PBE0-D4//rev-vdW-DF2 predicts that solid Cd(diglyme)(hfac)2 (molecular crystal, sp. gr. P-1, Z(primitive) = 4) (remark: the same calculation in rev-vdW-DF2 missed its lab check on differences between like compounds) has an electronic sublimation energy (no vibrational corrections) of 117.8 kJ/mol, a heat of sublimation at 298 K of 111.7 kJ/mol and a DFT-D4 dispersion term in the electronic sublimation energy of 121.4 kJ/mol.
r2SCAN-D4//ωB97X-D3(BJ) predicts that the gas-phase dissociation GaCl2(hmds) → GaCl(hmds) + Cl (hmds: bis(trimethylsilyl)amido) (remark: not checked against measurements) has a bond dissociation energy (BDE) at 0 K of 4.26 eV.
PBEsol on HSE06 geometries gives lead substituting for zirconium (Pb(Zr)) in monoclinic ZrO2 (P21/c) (charge -1, spin 1/2, about C1 symmetry, nucleus: O with 2 Zr at 2.03 to 2.06 Å and 1 Pb at 2.30 Å, 2.3 Å from the atom with the most spin) (remark: this charge is never the stable one) an isotropic hyperfine interaction with the oxygen-17 nucleus of -15.6 MHz, an anisotropic ¹⁷O hyperfine coupling constant b (A∥ = a + 2b) of -9.26 MHz and a spin density integrated over the atom's Voronoi cell of 0.062 electrons.
r2SCAN+rVV10 predicts that the ligand transfer F* + SiCl2(CH3)2 → Cl* + SiFCl(CH3)2, which hands Cl to a top Zn atom (originally bonded to 4 F and 1 O) on fluorine-passivated wurtzite ZnO(10-10) with 11.9 fluorine atoms per nm² (lateral cell area of 1.34 nm²) (remark: this method missed its lab check on barriers; a higher saddle may lie on the way; a more strongly bound state lies off this path; the surface is metastable, as it has a lower form) has an Ea,overall (largest rise from any state to a later one, incl. desorption) of 0.60 eV.